First-principles data

With WC+SOC, we obtain for AlB3P2As2 (P3m1) ((0001) in-plane biaxial strain of +2%) a density of states within about 0.2 eV of the Fermi level of 0.100 states/eV per atom.
Calculations on YbNi4Au (F-43m) with hybrid DFT (HSE06) yield a density of states within about 0.2 eV of the Fermi level of 0.471 states/eV per atom, a spin polarisation near the Fermi level of -64.03 % and a largest spin moment on one atom of 0.713 μB.
Calculations on ordered Si0.5Ge0.125Sn0.375 (Pmm2) (at 0.5 gigapascals) with DFT (LDA) yield a density of states within about 0.2 eV of the Fermi level of 0.041 states/eV per atom.
Calculations on Y4PAsBiSb (P2/m) with SOGGA yield a density of states within about 0.2 eV of the Fermi level of 0.188 states/eV per atom.
Calculations on PdPtB2 (I-4m2) (at 4.5 gigapascals) with HISS+SOC yield a density of states within about 0.2 eV of the Fermi level of 0.104 states/eV per atom.
Calculations on Y2HfC3 (I4/mmm) with rev-vdW-DF2 yield a density of states within about 0.2 eV of the Fermi level of 0.628 states/eV per atom.
Calculations on Al3W2V (P4/mmm) (using the Ta3W2V cell parameters) with DFT (LDA) yield a density of states within about 0.2 eV of the Fermi level of 1.208 states/eV per atom, a spin polarisation near the Fermi level of 18.91 % and a largest spin moment on one atom of 0.879 μB.
With DFT-PBEsol, we obtain for ZnPd3 (I4/mmm) a density of states within about 0.2 eV of the Fermi level of 0.859 states/eV per atom and a mean Fermi velocity of 2.724 10⁵ m/s.
Calculations on BiGa3Te6 (R3m) with rVV10 yield a density of states within about 0.2 eV of the Fermi level of 0.379 states/eV per atom.
With DFT (r2SCAN), we obtain for cobalt(II) oxide (P4_2/mmc) (remark: doubtful: it relaxed to a cell whose proportions differ from the given one's by over 8%) a density of states within about 0.2 eV of the Fermi level of 0.673 states/eV per atom, a mean Fermi velocity of 1.160 10⁵ m/s, a spin polarisation near the Fermi level of -95.56 % and a largest spin moment on one atom of 1.031 μB. Experimentally, CoO (Fm-3m) has an ordered moment of 3.8 μB (for Co, bulk).
Calculations on Ga4NP2Sb (P3m1) (uniaxial strain ∥ [1-100]: +2%) with DFT-PBEsol yield a density of states within about 0.2 eV of the Fermi level of 0.128 states/eV per atom, an energy relative to the unstrained cell of 1.390 meV/atom and a uniaxial stress, positive in tension of 1.271 GPa.
Calculations on Ti3MoGe2 (P-3m1) with DFT (LDA) yield a density of states within about 0.2 eV of the Fermi level of 0.757 states/eV per atom.
With DFT (LDA), we obtain for CrB-type nickel monoboride a density of states within about 0.2 eV of the Fermi level of 0.276 states/eV per atom and a mean Fermi velocity of 4.899 10⁵ m/s.
Calculations on HfPdNi2Ge2 (P4mm) (+3% (001) biaxial strain, out-of-plane dimension fixed) with DFT (LDA) yield a density of states within about 0.2 eV of the Fermi level of 0.977 states/eV per atom, an energy relative to the unstrained cell of 24.74 meV/atom and a mean in-plane stress, positive in tension of 8.891 GPa.
Calculations on AlTaPt2 (Pmm2) (using the MgTaPt2 cell parameters) with optB88-vdW yield a density of states within about 0.2 eV of the Fermi level of 0.470 states/eV per atom and a mean Fermi velocity of 4.509 10⁵ m/s.
Calculations on HfTaB4 (P6/mmm) with WC yield a density of states within about 0.2 eV of the Fermi level of 0.214 states/eV per atom.